| formula | system | method | remark | shortest bond from adsorbate N to surface La [Å] | shortest hydrogen bond (N-H···O, from the adsorbate's H to the acceptor) [Å] | largest change in N-H bond length on adsorption [Å] | largest change in C-N bond length on adsorption [Å] |
|---|---|---|---|---|---|---|---|
| aniline adsorbed on hydroxylated hexagonal La2O3(0001), with 10.0 OH per nm² | coverage 0.83 per nm², intact | r²SCAN+rVV10 | one of several forms of this termination; the surface is metastable, as it has a lower form; a bond of the surface opens | 2.85 | 1.85 | 0.026 | -0.014 |